SrCaSn2Cl8 (space group P-1) by r2SCAN+rVV10 -> field gradient Vzz (Sr) 4.11 ×10²¹ V/m², field gradient's asymmetry (Sr) 0.65, quadrupole coupling size (Sr) 30.3 MHz, highest NQR line (Sr) 4.88 MHz, field gradient Vzz (Ca) -1.13 ×10²¹ V/m², field gradient's asymmetry (Ca) 0.77
LiGa(BO3)(OH)·H2O (space group Cc) by r2SCAN+rVV10 -> field gradient Vzz (Li) -0.072 ×10²¹ V/m², field gradient's asymmetry (Li) 0.14, quadrupole coupling size (Li) 0.070 MHz, highest NQR line (Li) 0.035 MHz, field gradient Vzz (Ga) -1.93 ×10²¹ V/m², field gradient's asymmetry (Ga) 0.43
CsYP2Se5S2 (space group C2) by r2SCAN+rVV10 -> field gradient Vzz (P) 2.57 ×10²¹ V/m², field gradient's asymmetry (P) 0.22, field gradient Vzz (S) 18.5 ×10²¹ V/m², field gradient's asymmetry (S) 0.12, quadrupole coupling size (S) 31.0 MHz, highest NQR line (S) 15.5 MHz
Sr4SnBi (space group P4/mmm) by r²SCAN -> field gradient Vzz (Sr) -1.92 ×10²¹ V/m², field gradient's asymmetry (Sr) 0.71, quadrupole coupling size (Sr) 14.2 MHz, highest NQR line (Sr) 2.26 MHz, field gradient Vzz (Sn) 1.08 ×10²¹ V/m², field gradient's asymmetry (Sn) 0.00
Y5MgPd6 (space group Immm) by r²SCAN -> field gradient Vzz (Mg) -0.17 ×10²¹ V/m², field gradient's asymmetry (Mg) 0.67, quadrupole coupling size (Mg) 0.810 MHz, highest NQR line (Mg) 0.226 MHz
Sc12Fe6Sn (space group Im-3) by r²SCAN -> field gradient Vzz (Sc) -2.90 ×10²¹ V/m², field gradient's asymmetry (Sc) 0.22, quadrupole coupling size (Sc) 15.4 MHz, highest NQR line (Sc) 3.29 MHz, field gradient Vzz (Fe) -4.95 ×10²¹ V/m², field gradient's asymmetry (Fe) 0.31
AgP2O6 (space group Cmcm) by r²SCAN -> field gradient Vzz (Ag) -9.46 ×10²¹ V/m², field gradient's asymmetry (Ag) 0.24, field gradient Vzz (P) -6.99 ×10²¹ V/m², field gradient's asymmetry (P) 0.27
Na2LiCrCl6 (space group R3) by r2SCAN+U -> field gradient Vzz (Li) 0.012 ×10²¹ V/m², field gradient's asymmetry (Li) 0.00, quadrupole coupling size (Li) 0.012 MHz, highest NQR line (Li) 0.006 MHz, field gradient Vzz (Cr) -0.069 ×10²¹ V/m², field gradient's asymmetry (Cr) 0.00
La12Fe6Sb (space group Im-3) by r²SCAN -> field gradient Vzz (La) -10.5 ×10²¹ V/m², field gradient's asymmetry (La) 0.38, quadrupole coupling size (La) 52.4 MHz, highest NQR line (La) 11.1 MHz, field gradient Vzz (Fe) -2.06 ×10²¹ V/m², field gradient's asymmetry (Fe) 0.51
NdPdSn (space group Pnma) by r²SCAN -> field gradient Vzz (Pd) 4.42 ×10²¹ V/m², field gradient's asymmetry (Pd) 0.52, quadrupole coupling size (Pd) 70.6 MHz, highest NQR line (Pd) 20.2 MHz, field gradient Vzz (Sn) 9.95 ×10²¹ V/m², field gradient's asymmetry (Sn) 0.06
LaNb2Ir2 (space group I4/mmm) by r²SCAN -> field gradient Vzz (La) 5.63 ×10²¹ V/m², field gradient's asymmetry (La) 0.00, quadrupole coupling size (La) 28.0 MHz, highest NQR line (La) 6.01 MHz, field gradient Vzz (Nb) 7.93 ×10²¹ V/m², field gradient's asymmetry (Nb) 0.00
Fr2NaGa3F12 (space group R-3m) by r²SCAN -> field gradient Vzz (Fr) -1.05 ×10²¹ V/m², field gradient's asymmetry (Fr) 0.00, field gradient Vzz (Na) 0.144 ×10²¹ V/m², field gradient's asymmetry (Na) 0.00, quadrupole coupling size (Na) 0.362 MHz, highest NQR line (Na) 0.181 MHz
LaPtP (space group I41md) by r²SCAN -> field gradient Vzz (La) -1.98 ×10²¹ V/m², field gradient's asymmetry (La) 0.37, quadrupole coupling size (La) 9.85 MHz, highest NQR line (La) 2.08 MHz, field gradient Vzz (P) -4.05 ×10²¹ V/m², field gradient's asymmetry (P) 0.16
Rb3K2AgBr6 (space group C2/m) by r2SCAN+rVV10 -> field gradient Vzz (K) 0.89 ×10²¹ V/m², field gradient's asymmetry (K) 0.06, quadrupole coupling size (K) 1.30 MHz, highest NQR line (K) 0.649 MHz, field gradient Vzz (Ag) 0.38 ×10²¹ V/m², field gradient's asymmetry (Ag) 0.82
Y4RuIn2 (space group C2/m) by r²SCAN -> field gradient Vzz (Ru) -11.5 ×10²¹ V/m², field gradient's asymmetry (Ru) 0.45, quadrupole coupling size (Ru) 128 MHz, highest NQR line (Ru) 36.9 MHz, field gradient Vzz (In) 11.0 ×10²¹ V/m², field gradient's asymmetry (In) 0.36
Np2ClF6 (space group Immm) by r2SCAN+U -> field gradient Vzz (Cl) 7.78 ×10²¹ V/m², field gradient's asymmetry (Cl) 0.48, quadrupole coupling size (Cl) 15.4 MHz, highest NQR line (Cl) 7.96 MHz